DFT results

| Crystal | Space group | Theory | Result |
|---|---|---|---|
| Fe$_4$B$_3$ | C2/c, #15 | r²SCAN | elastic stiffness constant C$_{44}$ 140 GPa; elastic stiffness constant C$_{55}$ 122 GPa; elastic stiffness constant C$_{66}$ 165 GPa; elastic stiffness constant C$_{15}$ 32.3 GPa; elastic stiffness constant C$_{25}$ -1.3 GPa; elastic stiffness constant C$_{35}$ 17.0 GPa |
| C5H16NO5P | P-1 | r²SCAN+rVV10 | elastic stiffness constant C$_{45}$ -1.0 GPa; elastic stiffness constant C$_{46}$ 0.7 GPa; elastic stiffness constant C$_{56}$ -0.8 GPa |
| Ag$_2$Te$_3$S | Cc, #9 | r²SCAN+rVV10 | elastic stiffness constant C$_{46}$ -7.2 GPa |
| Au$_2$PdSr | R-3m, #166 | r²SCAN | elastic stiffness constant C$_{11}$ 139 GPa; elastic stiffness constant C$_{12}$ 77.0 GPa; elastic stiffness constant C$_{13}$ 70.1 GPa; elastic stiffness constant C$_{33}$ 157 GPa; elastic stiffness constant C$_{44}$ 33.7 GPa; elastic stiffness constant C$_{14}$ 5.6 GPa |